{"formula": "Pd14InBi", "sg": "P4/mmm", "xc": "r2SCAN meta-GGA", "V/N [Å³/atom]": 15.7}
{"formula": "MoNi3Pd3", "sg": "#176", "xc": "r2SCAN meta-GGA", "V/N [Å³/atom]": 13.0}
{"formula": "SrPtGa2", "sg": "#63", "xc": "r2SCAN meta-GGA", "V/N [Å³/atom]": 21.7}
{"formula": "FeP2TeO8", "sg": "#2", "xc": "r2SCAN+U", "V/N [Å³/atom]": 14.1}
{"formula": "Ag2Ir3O8", "sg": "#12", "xc": "r2SCAN meta-GGA", "V/N [Å³/atom]": 13.1}
{"formula": "Sc5MnCo6", "sg": "#71", "xc": "r2SCAN meta-GGA", "V/N [Å³/atom]": 14.7}
{"formula": "Rb2TlInF6", "sg": "#225", "xc": "r2SCAN meta-GGA", "V/N [Å³/atom]": 20.4}
{"formula": "Ti4TaZn5", "sg": "#123", "xc": "r2SCAN meta-GGA", "V/N [Å³/atom]": 15.4}
{"formula": "Hf6MnBi2", "sg": "P-62m", "xc": "r2SCAN meta-GGA", "V/N [Å³/atom]": 21.8}
{"formula": "CsScThSe5", "sg": "#63", "xc": "r2SCAN+rVV10", "V/N [Å³/atom]": 29.5}
{"formula": "Ti4Co2Ni3", "sg": "#12", "xc": "r2SCAN meta-GGA", "V/N [Å³/atom]": 13.0}
{"formula": "C12H11ClN4O2", "sg": "P-1", "xc": "r2SCAN+rVV10", "V/N [Å³/atom]": 9.9}